decomposition of adsorbed Al(CH₃)Cl to adsorbed AlCl and adsorbed CH₃ on the Ru(0001) surface was studied in rev-vdW-DF2 (remark: this method puts whole depositions too far uphill), where its reaction energy E_rxn, non-interacting separate adsorbates equals -0.34 eV.
Within r2SCAN+rVV10//rev-vdW-DF2, Ir(CF₃C(O)CC(CF₃)O)(CO)₂* → Ir(CO)₂* + CF₃C(O)CC(CF₃)O* on Ir(211) (remark: this method puts whole depositions too far uphill) is found to have a reaction energy E_rxn, non-interacting separate adsorbates of -0.91 eV.
The reaction Mo(NMe2)4 → Mo(NMe2)3* + NMe2* (Mo(NMe2)4 = tetrakis(dimethylamido)molybdenum) at a full inhibitor layer of bis(dimethylamino)dimethylsilane (bound by SiMe2(NMe2)2 → SiC6H17N2* + ½ H2; 2.0 per nm²) on clean Mo(110) (1.54 nm² surface unit cell) was studied in rev-vdW-DF2//r2SCAN+rVV10 (remark: not checked against measurements; a product has no bond to the surface, and might desorb; the inhibitors move aside, over an unknown barrier), where its ΔE, separated reactants → adsorbed products equals 0.75 eV.
Within optB88-vdW//rev-vdW-DF2, *MoO₂Br₂ + *SiH₃ → *MoO₂Br + *SiH₃Br on Si-terminated tetragonal-phase MoSi₂(112) (remark: this method puts whole depositions too far uphill; the surface itself rearranges) is found to have a reaction energy E_rxn, non-interacting separate adsorbates of 0.21 eV.
The reaction [C4H12NSi]* + Ru(chd)(CO)3 → [C4H12NSi]Ru(chd)(CO)2* + CO (Ru(chd)(CO)3 = tricarbonyl(1,3-cyclohexadiene)ruthenium) at a full inhibitor layer of bis(dimethylamino)dimethylsilane (bound by SiMe2(NMe2)2 + H* → SiC4H12N* + C2H7N; 2.1 per nm²), less one molecule per cell, on amorphous SiO2 with 4.1 OH per nm² (1.45 nm² cell) was studied in optB88-vdW//r2SCAN+rVV10 (remark: not checked against measurements; one patch of a glass that a learned potential made; the reference layer relaxed to a lower form; the slab has a lower form), where its ΔE, separated reactants → adsorbed products equals 0.36 eV and its E(separated products) − E(separated reactants) equals 0.55 eV.
The reaction Ti-O + H2 → Ti-H + H-O of one molecule with one Ti-O bond in non-crystalline TiO₂ (on average for 3 bonds taken as representative) was studied in PBE0-D3(BJ) on r2SCAN+rVV10 geometries (remark: the same calculation in r2SCAN+rVV10 missed its lab check on reaction energies; a learned potential made the glass; the search is unsure in glasses with a metal; reducing the cations instead may be far more favourable; at some sites the attacked bond doesn't fully break; at some sites it includes a lasting rearrangement of the glass), where its ΔE_rxn (vs. free molecule + empty glass, negative = favourable) equals 1.41 eV.
Within rev-vdW-DF2, the reaction Rh(EtCp)(cod)* → Rh(cyclo[C(CHCH3)CHCHCHCH])(cod)* + H* on Rh(111) (cod: 1,5-cyclooctadiene) (remark: this method puts whole depositions too far uphill) is found to have a reaction energy E_rxn, non-interacting separate adsorbates of -1.87 eV.
Within rev-vdW-DF2//r2SCAN+rVV10, the reaction Hf(NO3)4 → HfN4O12* (with its ring open) at a full inhibitor layer of (dimethylamino)trimethylsilane (bound by SiMe3(NMe2) → SiC5H14N* + ½ H2; 2.0 per nm²), less one molecule per cell, on clean W(110) (1.48 nm² surface unit cell) (remark: not checked against measurements; other bonds change too) is found to have a ΔE, separated reactants → adsorbed products of -19.23 eV.
the reaction Al(N(CH3)2)3* → Al(N(CH3)2)2* + N(CH3)2* on Al/Co-terminated CoAl(110) was studied in RPBE//rev-vdW-DF2 (remark: this method puts whole depositions too far uphill), where its reaction energy E_rxn, non-interacting separate adsorbates equals 0.04 eV.
Within HSE06-D3(BJ)//r2SCAN+rVV10, the reaction SiH3Me → SiH2Me* + H* (SiH3Me = methylsilane) on Si0.5Ge0.5(100)-(2×1), with one Cl on each dimer atom (1.22 nm² cell) (remark: not checked against measurements; one random arrangement of the alloy) is found to have a ΔE, separated reactants → adsorbed products of 0.22 eV.